Calculated properties

We ran DFT-r2SCAN on a neutral N interstitial in Pd4In3Al in R3 (32-atom cell, from the pure elements) (remark: doubtful) and found that its formation enthalpy is 2.21 eV.
We ran DFT-PBEsol on neutral Zn(Co) in RhCoZnAl in F-43m (32-atom simulation cell, with respect to the elemental phases) and found that its formation enthalpy is 0.19 eV.
When a neutral C vacancy in Zr2AuC in P63/mmc (32-atom cell, from the pure elements) is calculated with DFT-r2SCAN, the formation enthalpy is 2.54 eV.
We ran DFT (LDA) on neutral V(C) (site 1 of 2) in Ti2CN in P-1 (24-atom simulation cell, with respect to the elemental phases) (remark: doubtful: it includes the strain energy of another functional's geometry) and found that its formation enthalpy is 1.06 eV.
When a neutral Sb-on-In antisite (site 3 of 4) in In3As2Sb in Pmm2 (24-atom cell, from the pure elements) is calculated with vdW-DF3-opt1 (remark: doubtful: it includes the strain energy of another functional's geometry), the formation enthalpy is 1.40 eV.
When neutral Cu(i) in LaCu2Zn2 in I4/mmm (25-atom simulation cell, with respect to the elemental phases) is calculated with DFT-PBEsol, the formation enthalpy is 0.76 eV.
We ran DFT-PBEsol on neutral V(Pt) (next to 6 Mg, 2 Mn and 4 Pt) in Mg5MnPt6 in Immm (24-atom simulation cell, with respect to the elemental phases) and found that its formation enthalpy is 2.16 eV.
When a neutral H interstitial in Pt4Au5 in I4/mmm (27-atom cell, Pt-rich) is calculated with rev-vdW-DF2 (remark: doubtful: it includes the strain energy of another functional's geometry), the formation enthalpy is 0.43 eV.
We ran DFT-PBEsol on neutral Ar(i) in Sr2Rh5Zn5 in Pmmm (24-atom simulation cell, with respect to the elemental phases) and found that its formation enthalpy is 4.13 eV.
We ran PET-OMat-S+D3(BJ) (machine-learned potential) on neutral V(Al) (next to 4 As) in ordered Ga0.25Al0.75P0.25As0.75 in P3m1 (32-atom simulation cell, with respect to the elemental phases) and found that its formation enthalpy is 3.62 eV.
We ran DFT-r2SCAN on neutral Nb(Al) (site 2 of 2) in D022 niobium trialuminide (supercell size: 36 atoms, chemical potential limit: Nb-rich) and found that its formation enthalpy is 1.47 eV.
We ran DFT-HSE06 on neutral V(Cr) (site 2 of 2) in CaCr2HfO6 in R3 (40-atom simulation cell, with respect to the elemental phases) (remark: doubtful: it includes the strain energy of another functional's geometry) and found that its formation enthalpy is 7.10 eV.
We ran OFR2 on a neutral Sc vacancy in ScNb2B6 in P-31m (54-atom cell, from the pure elements) (remark: doubtful: it includes the strain energy of another functional's geometry) and found that its formation enthalpy is 3.49 eV.
When neutral Mo(Ta) in TaMoCo4Pt2 in Amm2 (32-atom simulation cell, with respect to the elemental phases) is calculated with PET-OMat-S (machine-learned potential), the formation enthalpy is 1.16 eV.
When neutral C(N) (site 3 of 5) in Hf4Ti2CN5 in P1 (24-atom simulation cell, with respect to the elemental phases) is calculated with DFT-HSE06 (remark: doubtful: it includes the strain energy of another functional's geometry), the formation enthalpy is 1.09 eV.
We ran DFT-HSE06 on a neutral Co vacancy (site 2 of 4) in TaNb2WCo8 in P3m1 (36-atom cell, from the pure elements) (remark: doubtful: it includes the strain energy of another functional's geometry) and found that its formation enthalpy is -14.17 eV.
When neutral Vac(V) in V2PdCu in P4/mmm (32-atom simulation cell, with respect to the elemental phases) is calculated with DFT-HSE06 (remark: doubtful: it includes the strain energy of another functional's geometry), the formation enthalpy is 1.84 eV.
When a neutral Co-on-Y antisite in LaYCo2 in Amm2 (28-atom cell, from the pure elements) is calculated with MACE-MPA-0 (machine-learned potential), the formation enthalpy is 1.91 eV.
When neutral V(Ta) in ZrTa2Ir9 in P4/mmm (24-atom simulation cell, with respect to the elemental phases) is calculated with PET-OMat-S (machine-learned potential), the formation enthalpy is 5.29 eV.
We ran PET-OMat-S (machine-learned potential) on neutral Vac(V) (site 3 of 4) in V15Ru in Pm-3m (supercell size: 32 atoms, chemical potential limit: Ru-rich) and found that its formation enthalpy is 2.66 eV.
We ran DFT-HSE06 on a neutral B interstitial in Zr2PtGa3 in P63/mmc (36-atom cell, from the pure elements) (remark: doubtful: it includes the strain energy of another functional's geometry) and found that its formation enthalpy is 1.72 eV.
When a neutral Cu vacancy (site 2 of 6) in Mg3Cu8Zn in Cm (36-atom cell, from the pure elements) is calculated with DFT-HSE06 (remark: doubtful: it includes the strain energy of another functional's geometry), the formation enthalpy is 0.90 eV.
When a neutral Li vacancy in LiLa2MoO6 in P21/c (40-atom cell, from the pure elements) is calculated with DFT-HSE06, the formation enthalpy is 2.68 eV.
We ran DFT-r2SCAN on neutral V(Ti) (site 1 of 3) in TaTi5O12 in C2/m (36-atom simulation cell, with respect to the elemental phases) and found that its formation enthalpy is 10.57 eV.
When neutral V(Pd) (site 1 of 4) in Sr3YPd8 in Cm (36-atom simulation cell, with respect to the elemental phases) is calculated with PET-OMAD-S (machine-learned potential), the formation enthalpy is 1.84 eV.
We ran AM05 on neutral V(Bi) in LiBaBi in P4/nmm (24-atom simulation cell, with respect to the elemental phases) (remark: doubtful: it includes the strain energy of another functional's geometry) and found that its formation enthalpy is 3.15 eV.
We ran DFT-PBEsol on neutral H(i) in dimagnesium germanide (Mg2Ge) in P31m (supercell size: 27 atoms, chemical potential limit: Ge-rich) and found that its formation enthalpy is 0.31 eV.
When neutral V(Au) in SrAuZnGa2 in I-4m2 (25-atom simulation cell, with respect to the elemental phases) is calculated with DFT-PBEsol, the formation enthalpy is 1.44 eV.
We ran r2SCAN+D3(BJ) on neutral Se(S) (next to 2 Ta and 1 W) in Ta3WS6Se2 in Imm2 (24-atom simulation cell, with respect to the elemental phases) and found that its formation enthalpy is 0.52 eV.
We ran DFT-r2SCAN on neutral Pt(Sc) in ScRhPt2 in P4/mmm (32-atom simulation cell, with respect to the elemental phases) and found that its formation enthalpy is 3.98 eV.
We ran DFT-HSE06 on neutral V(C) in Ti6C2NO3 in C2/m (36-atom simulation cell, with respect to the elemental phases) (remark: doubtful: it includes the strain energy of another functional's geometry) and found that its formation enthalpy is 2.83 eV.
When neutral Cu(i) in NbVI6 in P-31m (24-atom simulation cell, with respect to the elemental phases) is calculated with N12 (remark: doubtful: it includes the strain energy of another functional's geometry), the formation enthalpy is 1.23 eV.